formula, case, functional, remark, result
PF₃ adsorbed on Ru(0001) with an P precoverage of 5.9 nm⁻², 1.02 nm² of surface per periodic cell, RPBE//rev-vdW-DF2, the same calculation in rev-vdW-DF2 missed its lab check on clean surfaces; the surface itself rearranges; an adsorbed state may be short-lived, "binding energy to the surface (negative if bound) -0.51 eV; change in adsorbate binding energy from the clean surface (positive = weakened, negative = strengthened) 0.70 eV"
CH2CCCCH2 adsorbed on Co/Si-terminated CoSi2(110), -, r2SCAN+rVV10//rev-vdW-DF2, the same calculation in rev-vdW-DF2 missed its lab check, binding energy to the surface (negative if bound) -3.72 eV; E_form using CH₄ gas and H₂ gas as references 6.41 eV
"GaMe2Cl adsorbed on hydroxylated α-Al2O3(0001), with 15.3 bridging OH per nm²", "molecular adsorption, coverage 0.73 nm⁻²", HSE06-D3//r2SCAN+rVV10, "not checked against measurements; counts from the monomer, though the vapour can be largely dimers", ΔE_ads (negative means binding) -1.60 eV
aniline adsorbed on α-cristobalite SiO2(101) with 4.9 Si-CH3 per nm², "coverage 0.61 per nm², intact", ωB97M-V//r2SCAN+rVV10, not checked against measurements, ΔE_ads (negative means binding) -0.58 eV
BBr₃ on the (110) surface of molybdenum, -, optB88-vdW//rev-vdW-DF2, "the same calculation in rev-vdW-DF2 missed its lab check; some starts fell apart, so it may be short-lived", "binding energy to the surface (negative if bound) -0.89 eV; formation energy E_f with respect to gaseous HBr, BH₃ and H₂ -2.99 eV"
"MoO2Cl2 adsorbed on hydroxylated monoclinic HfO2(001), with 7.6 bridging OH per nm²", "coverage 0.95 per nm², intact", RPBE-D3//r2SCAN+rVV10, not checked against measurements, ΔE_ads (negative means binding) -1.43 eV
"NF₃ adsorption on OH- and H-covered Si(100)-2×1, one OH and one H per dimer, all OH on the same side of the row", "molecular adsorption, coverage 0.85 nm⁻²", rev-vdW-DF2//r2SCAN+rVV10, "not checked against measurements; at best metastable, as a reacted form is lower in r2SCAN+rVV10", ΔE_ads (negative means binding) -0.15 eV
"ClF3 adsorbed on chlorinated rutile TiO2(110), with 2.6 terminal Cl and 2.6 bridging Cl per nm²", "coverage 0.87 per nm², intact", ωB97M-V//r2SCAN+rVV10, "not checked against measurements; depends on the slab's thickness; at best metastable, as a reacted form is lower in r2SCAN+rVV10", ΔE_ads (negative means binding) -0.97 eV